Computed values

Within HSE06, a Mg-for-Ga substitution adjacent to a C-for-O substitution in beta-gallia (space group C2/m, monoclinic) (charge 0, spin 1/2, on the O site with 3 Ga at a mean 1.91 Å and the Ga site with 6 O at a mean 2.00 Å, about C1 symmetry, nucleus: Ga with 5 O at 1.97 to 2.08 Å and 1 C at 2.02 Å, 2.02 Å from the atom with the most spin) (remark: the isotropic part lacks core polarization) is found to have an isotropic ⁶⁹Ga hyperfine coupling a of -42.7 MHz and an axial ⁶⁹Ga hyperfine coupling b (A∥ = a + 2b) of 6.99 MHz.
Within harmonic transition-state theory on r²SCAN+rVV10//rev-vdW-DF2, RhH(PF3)4* → Rh(PF3)4* + H* on Rh(111) precovered with 7.6 O/nm² (supercell area of 1.57 nm²) (remark: the same calculation in rev-vdW-DF2 missed its lab check on clean surfaces' barriers; the layer has a lower arrangement that the search missed; the search may have missed a lower arrangement of the layer; the slab's lower magnetic state isn't used; may be too fast, as any rise to the separated fragments isn't counted) is found to have a log10 of the reaction probability per collision from the gas (300 °C, if the layer doesn't block it) of -4.5.
polar orthorhombic (Pca21) HfO2 with La on 3.12% of the cation sites and H on 1.56% of the anion sites (stress-free, one quasi-random Hf31LaO63H cell, uniform polarization reversal with the polar and spacer layers swapping roles) was studied in LDA (remark: not checked against measurements), where its energy of the reversed state relative to the start, with the dopants left in place equals 15.8 meV per formula unit and its spontaneous polarization (half the charge switched along c) equals 54.9 μC/cm².
Within PBE0-D3(BJ)/SMD//B3LYP-D4 with no outer waters, the aqueous half-reaction [TeOF4(OH)]⁻ + 2 H⁺ + 2 e⁻ ⇌ [TeF4(OH)]⁻ + H2O (remark: the same calculation in ωB97M-V/SMD missed its lab check; the method's mean absolute error on like measurements is 0.38 V) is found to have a standard reduction potential vs SHE of 1.28 V.
Within ωB97X-D3(BJ), the transition state of the gas-phase abstraction Cu(P(CH3)3)(acac) + H → Cu(P(CH2)(CH3)2)(acac) + H2 (doublet path; acac: acetylacetonate) is found to have a C-H distance (breaking bond) of 1.37 Å, a C-H Mayer bond order (breaking bond) of 0.45, a H-H distance (forming bond) of 0.95 Å and a H-H Mayer bond order (forming bond) of 0.52.
Within PBEsol, a (111) SrZrO3/BaZrO3 perovskite SL (3/1 periodicity in cation planes, stress-free cell, space group P21, pseudocubic frame with a ≤ b ≤ c) (remark: the same calculation in PBEsol on the r2SCAN+rVV10 structure missed its lab check) is found to have an optical permittivity along a of 4.73, an optical permittivity along b of 4.75 and an optical permittivity along c of 4.75.
Within PBEsol, the band of the symmetric Sn-N stretch of N bonded to two C and Sn (mixed with the skeletal bend at N bonded to two C and Sn; one mode per cell) at the reacting site after the step O-SiMe3* + Sn(NMe2)4 → O-Sn(NMe2)3* + SiMe3(NMe2) (earlier: SiMe3(NMe2) binds at O-H and loses NMe2 as HNMe2) on α-cristobalite SiO2(101) with 4.9 single silanols per nm² (1.6 nm² cell) (remark: not checked against measurements; the product may have lower forms; rough, from few k-points) is found to have an infrared intensity (per cell, summed over both in-plane directions) of 19 km/mol.
Within HSE06 ΔSCF on r²SCAN+rVV10 geometries, a surface Si atom (bonded to 3 N, and to N of the adsorbate; 0.3 Å below the adsorbate-free surface's top heavy atom; one of 3 alike) beside intact adsorbed ZrCp(NMe2)3 on bare (0001) face of beta-Si3N4 (0.67 nm⁻² coverage) (remark: its lab check passed, but had no case like this; the surface is metastable, as it has a lower form; partly dissociated, with a bond stretched by over 18%) is found to have a core-level Si 2p3/2 binding energy (from the vacuum level of the adsorbate-free surface, calibrated to one measured line) of 107.07 eV and a core-level Si 2p3/2 binding-energy shift (relative to the substrate's own line) of 0.26 eV.